Computed values

We ran a test of r2SCAN's magnetic order (no splitting calculated) on KCuMnF6 (I-4m2) and found that its HSE06 mean altermagnetic band splitting is 0.000 eV.